Computed values

1. amorphous Al2O3 with 7.2 OH per nm², reaction WF6 → WF5* + F*, 1.11 nm² cell, gas at 10 Pa: transition-state theory on HSE06-D3(BJ)//r2SCAN+rVV10 (remark: r2SCAN+rVV10 missed its lab check on sticking probabilities; a higher saddle may lie on the way; includes a surface proton's move; one patch of a glass that a learned potential made; other bonds change too; the product can fall back, so it assumes a further step that takes 1 s; the saddle may be that of another motion; the slab has a lower form) log10 of the net rate per site in s⁻¹, ignoring competing reactions (150 °C) -0.9, log10 of the net rate per site in s⁻¹, ignoring competing reactions (250 °C) -0.5, log10 of the net rate per site in s⁻¹, ignoring competing reactions (350 °C) -0.8, log10 of the net rate per site in s⁻¹, ignoring competing reactions (450 °C) -2.4
2. amorphous WO3 with 4.1 OH per nm² (a model of tungsten's native oxide), reaction O-H* + Mo(NtBu)2(NMe2)2 → O-Mo(NtBu)2(NMe2)* + HNMe2 (Mo(NtBu)2(NMe2)2 = bis(tert-butylimido)bis(dimethylamido)molybdenum), 1.46 nm² cell, gas at 10 Pa: transition-state theory on optB88-vdW//r2SCAN+rVV10 (remark: r2SCAN+rVV10 missed its lab check on sticking probabilities; a structure isn't fully relaxed; an upper limit; no saddle was found; one patch of a glass that a learned potential made; other bonds change too; the product isn't quite the equation's) log10 of the net rate per site in s⁻¹, ignoring competing reactions (150 °C) 4.2, log10 of the net rate per site in s⁻¹, ignoring competing reactions (250 °C) 4.1, log10 of the net rate per site in s⁻¹, ignoring competing reactions (350 °C) 4.1, log10 of the net rate per site in s⁻¹, ignoring competing reactions (450 °C) 4.0
3. clean Cu(111) surface, reaction CH3O3S* + H2 → MeSO3H + H* at a full inhibitor layer of methanesulfonic acid (bound by MeSO3H → CH3SO3* + ½ H2; 5.4 per nm²), supercell area 1.48 nm², p_gas = 10 Pa: transition-state theory on optB88-vdW//r2SCAN+rVV10 (remark: r2SCAN+rVV10 missed its lab check on layers' densities and losses; the loss may only thin the layer) log10 of the net rate per site in s⁻¹, ignoring competing reactions (150 °C) -6.2, log10 of the net rate per site in s⁻¹, ignoring competing reactions (250 °C) -4.6, log10 of the net rate per site in s⁻¹, ignoring competing reactions (350 °C) -3.5, log10 of the net rate per site in s⁻¹, ignoring competing reactions (450 °C) -2.7
4. clean W(110) surface, reaction HfI4 → HfI3* + I* at a full inhibitor layer of butanethiol (bound by BuSH → C4H9* + S* + ½ H2; 2.7 per nm²), less one molecule per cell,, supercell area 1.48 nm², p_gas = 10 Pa: transition-state theory on optB88-vdW//r2SCAN+rVV10 (remark: not checked against measurements; from a constrained structure, not a true saddle; the inhibitors move aside, over an unknown barrier; the product can fall back, so it assumes a further step that takes 1 s; with estimated vibrations) log10 of the net rate per site in s⁻¹, ignoring competing reactions (150 °C) 1.2, log10 of the net rate per site in s⁻¹, ignoring competing reactions (250 °C) 1.1, log10 of the net rate per site in s⁻¹, ignoring competing reactions (350 °C) 1.1
5. pristine (100) surface of TiN, reaction HfCp(OMe)3 → C8H13HfO3* + H* (by C-H scission, with the H going to the surface's N; HfCp(OMe)3 = (cyclopentadienyl)trimethoxohafnium), supercell area 1.16 nm², p_gas = 10 Pa: transition-state theory on rev-vdW-DF2//r2SCAN+rVV10 (remark: this method missed its lab check on sticking probabilities; crowded by its periodic images; the product can fall back, so it assumes a further step that takes 1 s) log10 of the net rate per site in s⁻¹, ignoring competing reactions (150 °C) -13.8, log10 of the net rate per site in s⁻¹, ignoring competing reactions (250 °C) -11.3, log10 of the net rate per site in s⁻¹, ignoring competing reactions (350 °C) -9.7, log10 of the net rate per site in s⁻¹, ignoring competing reactions (450 °C) -8.6
6. NH2/NH-terminated amorphous Si3N4 (4.3 NH2/nm², 4.3 NH/nm²), reaction N-H* + Mo(NtBu)2(NMe2)2 → N-Mo(NtBu)2(NMe2)* + HNMe2 (Mo(NtBu)2(NMe2)2 = bis(tert-butylimido)bis(dimethylamido)molybdenum) at a full inhibitor layer of acetylacetone (enol) (bound by Hacac + NH2* → C5H7O2* + NH3; 3.4 per nm²), less one molecule per cell,, supercell area 1.16 nm², p_gas = 10 Pa: transition-state theory on ωB97M-V//r2SCAN+rVV10 (remark: not checked against measurements; crowded by its periodic images; from a constrained structure, not a true saddle; its edge-sharing tetrahedra may be unusually reactive; one patch of a glass that a learned potential made; the slab has a lower form; with estimated vibrations) log10 of the net rate per site in s⁻¹, ignoring competing reactions (150 °C) -32.7, log10 of the net rate per site in s⁻¹, ignoring competing reactions (250 °C) -27.4, log10 of the net rate per site in s⁻¹, ignoring competing reactions (350 °C) -23.9
7. a-SiO2 with an OH site density of 4.1 sites/nm², reaction O-[C6H12BO2]* + MoO2Cl2 → O-MoOCl2(O[C6H12BO2])* at a full inhibitor layer of pinacolborane (bound by HBpin + H* → BC6H12O2* + H2; 2.8 per nm²), supercell area 1.45 nm², p_gas = 10 Pa: transition-state theory on optB88-vdW//r2SCAN+rVV10 (remark: not checked against measurements; an unconfirmed saddle; one patch of a glass that a learned potential made; the product can fall back, so it assumes a further step that takes 1 s; the reference layer relaxed to a lower form; the slab has a lower form; with estimated vibrations) log10 of the net rate per site in s⁻¹, ignoring competing reactions (250 °C) -11.5, log10 of the net rate per site in s⁻¹, ignoring competing reactions (400 °C) -12.0, log10 of the net rate per site in s⁻¹, ignoring competing reactions (550 °C) -12.2
8. a-Ta2O5 with an OH site density of 4.7 sites/nm², reaction O-H* + Ru(tmm)(CO)3 → O-Ru(CO)3(tmm·H)* (Ru(tmm)(CO)3 = tricarbonyl(trimethylenemethane)ruthenium) at a full inhibitor layer of acetylacetone (enol) (bound by Hacac + OH* → C5H7O2* + H2O; 3.1 per nm²), less one molecule per cell,, supercell area 1.27 nm², p_gas = 10 Pa: transition-state theory on optB88-vdW//r2SCAN+rVV10 (remark: not checked against measurements; one patch of a glass that a learned potential made; the product can fall back, so it assumes a further step that takes 1 s; the slab has a lower form; with estimated vibrations) log10 of the net rate per site in s⁻¹, ignoring competing reactions (150 °C) -6.5, log10 of the net rate per site in s⁻¹, ignoring competing reactions (250 °C) -8.0, log10 of the net rate per site in s⁻¹, ignoring competing reactions (350 °C) -9.0
9. a-HfO2 with an OH site density of 6.7 sites/nm², reaction O-H* + HfCp(NMe2)3 → O-Hf(C5H5)(NMe2)2* + HNMe2 (HfCp(NMe2)3 = (cyclopentadienyl)tris(dimethylamido)hafnium) at a full inhibitor layer of butanoic acid (bound by nPrCOOH + OH* → C4H7O2* + H2O; 5.0 per nm²), less one molecule per cell,, supercell area 1.19 nm², p_gas = 10 Pa: transition-state theory on optB88-vdW//r2SCAN+rVV10 (remark: not checked against measurements; a surface atom is drawn up, over an unknown barrier; an unconfirmed saddle; one patch of a glass that a learned potential made; with estimated vibrations) log10 of the net rate per site in s⁻¹, ignoring competing reactions (150 °C) -12.4, log10 of the net rate per site in s⁻¹, ignoring competing reactions (250 °C) -10.9, log10 of the net rate per site in s⁻¹, ignoring competing reactions (350 °C) -9.9
10. bare Ru(0001), reaction RuCp2 → C10H9Ru* + H* (by C-H scission; RuCp2 = bis(cyclopentadienyl)ruthenium) at a full inhibitor layer of pyridine (bound by pyridine → pyridine*; 2.5 per nm²), 1.57 nm² cell, gas at 10 Pa: transition-state theory on r2SCAN+rVV10 (remark: not checked against measurements; assumes that the H is carried off; the inhibitors move aside, over an unknown barrier; with estimated vibrations) log10 of the net rate per site in s⁻¹, ignoring competing reactions (150 °C) -4.1, log10 of the net rate per site in s⁻¹, ignoring competing reactions (250 °C) -3.4, log10 of the net rate per site in s⁻¹, ignoring competing reactions (350 °C) -2.8
11. clean Mo(110) surface, reaction BuPO3H2 → O2P(OH)Bu* + H* (by O-H scission; BuPO3H2 = butylphosphonic acid), supercell area 1.12 nm², p_gas = 10 Pa: transition-state theory on rev-vdW-DF2//r2SCAN+rVV10 (remark: this method missed its lab check on sticking probabilities) log10 of the net rate per site in s⁻¹, ignoring competing reactions (150 °C) 4.3, log10 of the net rate per site in s⁻¹, ignoring competing reactions (250 °C) 4.3, log10 of the net rate per site in s⁻¹, ignoring competing reactions (350 °C) 4.3, log10 of the net rate per site in s⁻¹, ignoring competing reactions (450 °C) 4.2
12. clean Co(0001) surface, reaction Ru(tmm)(CO)3 → Ru(tmm)(CO)2* + CO* (Ru(tmm)(CO)3 = tricarbonyl(trimethylenemethane)ruthenium) at a full inhibitor layer of 3-hexyne (bound by hexyne → C6H9* + ½ H2; 3.4 per nm²), supercell area 1.47 nm², p_gas = 10 Pa: transition-state theory on optB88-vdW//r2SCAN+rVV10 (remark: not checked against measurements; from a constrained structure, not a true saddle; the top may be a constrained point on the way into the layer; with estimated vibrations) log10 of the net rate per site in s⁻¹, ignoring competing reactions (150 °C) -23.7, log10 of the net rate per site in s⁻¹, ignoring competing reactions (250 °C) -19.7, log10 of the net rate per site in s⁻¹, ignoring competing reactions (350 °C) -16.8